Computed values

With SevenNet-l3i5 (machine-learned potential), we obtain for neutral Pd on the Ni site in CoPdNiSi6 (No. 156) (36-atom cell, chemical potentials of the pure elements) an energy of formation of 0.7 eV.
With r²SCAN+rVV10, we obtain for neutral Ar in an interstitial position in Sr2IrCoSi2 (No. 115) (24-atom cell, chemical potentials of the pure elements) an energy of formation of 1.8 eV.
Calculations on a neutral missing Ga atom (site 2 of 2) in CdGa2Se2Te2 (No. 1) (35-atom cell, chemical potentials of the pure elements) with PBEsol yield an energy of formation of 2.8 eV.
With SevenNet-l3i5+D3(BJ) (machine-learned potential), we obtain for a neutral missing N atom (site 1 of 6) in ScAl2N3 (No. 8) (36-atom cell, chemical potentials of the pure elements) an energy of formation of 4.4 eV.
With SevenNet-l3i5 (machine-learned potential), we obtain for a neutral missing K atom (13-fold site) in K5AgO2Cl2 (No. 65) (30-atom cell, chemical potentials of the pure elements) an energy of formation of 1.7 eV.
With PBEsol, we obtain for a neutral missing Pd atom (site 1 of 4) in Sr3YPd8 (No. 8) (36-atom cell, chemical potentials of the pure elements) an energy of formation of 1.9 eV.
Calculations on neutral H in an interstitial position in Rb3As2 (No. 15) (arsenic-rich, 30 atoms/cell) with r²SCAN yield an energy of formation of -0.3 eV.
With PBEsol, we obtain for a neutral H interstitial in Pb3SnSe4 (I4/mmm) (32-atom cell, from the pure elements) (remark: doubtful: it includes the strain energy of another functional's geometry) an energy of formation of 1.0 eV.
Calculations on a neutral Ba vacancy in BaZnOS (Pca21) (32-atom cell, from the pure elements) with r²SCAN+D4 (remark: doubtful: it includes the strain energy of another functional's geometry) yield an energy of formation of 7.7 eV.
With vdW-DF-cx, we obtain for a neutral O interstitial in MgCdIn4O8 (C2/m) (28-atom cell, from the pure elements) (remark: doubtful: it includes the strain energy of another functional's geometry) an energy of formation of 1.3 eV.
Calculations on a neutral missing Cd atom (5-fold site) in CdZnGeO4 (No. 8) (28-atom cell, chemical potentials of the pure elements) with r²SCAN yield an energy of formation of 4.7 eV.
With HSE06, we obtain for a neutral Te vacancy (site 2 of 5) in CdHgZn3Te5 (Cm) (30-atom cell, from the pure elements) (remark: doubtful: the cell, or its vacuum, may be too small for this result) an energy of formation of 2.1 eV.
Calculations on a neutral missing W atom in Ta5W2 (No. 166) (tungsten-rich, 28 atoms/cell) with r²SCAN yield an energy of formation of 3.3 eV.
Calculations on a neutral Ba interstitial in NaBa4B3N6 (No. 229) (28-atom cell, chemical potentials of the pure elements) with r²SCAN+D3(BJ)-ATM yield an energy of formation of 5.4 eV.
Calculations on a neutral missing Pt atom in Mg4IrPtSi2 (No. 187) (32-atom cell, chemical potentials of the pure elements) with vdW-DF2 (remark: doubtful: it includes the strain energy of another functional's geometry) yield an energy of formation of 3.6 eV.
With r²SCAN, we obtain for a neutral missing Ti atom (next to 7 Co and 7 Ti) in Ti4Co3 (No. 148) (titanium-rich, 28 atoms/cell) (remark: doubtful) an energy of formation of 0.3 eV.
Calculations on neutral Se on the S site (site 3 of 4) in CdZn5S4Se2 (No. 6) (24-atom cell, chemical potentials of the pure elements) with LDA (remark: doubtful: it includes the strain energy of another functional's geometry) yield an energy of formation of 0.4 eV.
Calculations on a neutral Pt vacancy (6-fold site) in SrPt5 (P6/mmm) (36-atom cell, Sr-rich) with r²SCAN yield an energy of formation of 0.3 eV.
Calculations on a neutral Ca interstitial in Ca2SnBiO6 (R3) (30-atom cell, from the pure elements) with HSE06 (remark: doubtful: it includes the strain energy of another functional's geometry) yield an energy of formation of -3.2 eV.
Calculations on a neutral Hf-on-In antisite in HfPd2In (P4/mmm) (32-atom cell, from the pure elements) with SevenNet-0 (machine-learned potential) yield an energy of formation of -0.1 eV.
Calculations on a neutral missing H atom (site 2 of 3) in ordered Rb0.8K0.2H (No. 166) (40-atom cell, chemical potentials of the pure elements) with r²SCAN yield an energy of formation of 1.0 eV.
With BEEF-vdW, we obtain for a neutral Si-on-Ge antisite (site 1 of 3) in Ge5Si3 (P-4m2) (32-atom cell, Ge-rich) (remark: doubtful: it includes the strain energy of another functional's geometry) an energy of formation of -0.2 eV.
With r²SCAN, we obtain for a neutral Rh vacancy (site 1 of 4) in Ru2Rh9Pt (P4/mmm) (48-atom cell, from the pure elements) an energy of formation of 1.8 eV.
Calculations on a neutral Li-on-Ru antisite in LiSr2RuO6 (Fm-3m) (40-atom cell, from the pure elements) with PET-OMat-S (machine-learned potential) yield an energy of formation of 6.3 eV.